Calculated properties

GGA-PBEsol run on AlBi2FeO6 (R3, No. 146) finished: net spin moment = 0.5 Bohr magnetons per atom
r²SCAN run on Cu3NiRu (I4mm, No. 107), under biaxial strain of -2.4% in the (110) plane finished: unit-cell parameter a = 2.535 Å, c lattice constant = 18.01 Å, theoretical density = 10.07 g/cm³, average distance from each atom to its closest neighbor = 2.456 Å, shortest Ni nearest-neighbour distance = 2.415 Å, maximum distance from Ni to its first-shell neighbors = 2.535 Å
PBE+D3 run on CdS2Zn (P-4m2, No. 115), -4.5% uniaxial deformation along [100] (remark: without LO-TO splitting) finished: top zone-centre optical mode = 318 cm-1
GGA-PBE run on GeSi3 (Fmm2, No. 42), lattice parameters set to SnSi3 values finished: calculated electronic band gap = 0.0 eV
GGA-PBE run on disilver trioxide (Fdd2, No. 43), +1.6% uniaxial deformation along [001] finished: maximum distance from Ag to its first-shell neighbors = 2.074 Å, average strain perpendicular to the loading direction = -0.423 %
GGA-PBEsol run on otavite (cadmium carbonate), under biaxial strain of +0.75% in the (10-10) plane finished: calculated direct band gap = 3.749 eV
GGA-PBEsol run on copper, at 2.5 gigapascals finished: mean density of states in a window of roughly ±0.2 eV centred on EF = 0.293 states/eV per atom, average Fermi velocity = 11.03 10⁵ m/s, melting point = 1491 K [experimental value: Cu (Fm-3m) at ambient pressure: melting point = 1083 °C (annealed)]
GGA-PBEsol run on Bi2NbO10Ta (Pm, No. 6) finished: mean density of states in a window of roughly ±0.4 eV centred on EF = 0.202 states/eV per atom
PET-OMat-S (machine-learned potential) run on Ge3N8Sn3 (R3, No. 146), under biaxial strain of -0.8% in the (0001) plane finished: average volume per atom = 13 Å³ per atom
MS2 run on SnS2, sheet finished: calculated direct band gap = 2.298 eV
PET-OMAD-S+D3(BJ) (machine-learned potential) run on MoS8W3 (P-6m2, No. 187) finished: average volume per atom = 16 Å³ per atom
SevenNet-l3i5 (machine-learned potential) run on C2MoSi (P6_3mc, No. 186) (remark: without LO-TO splitting) finished: top zone-centre optical mode = 911 cm-1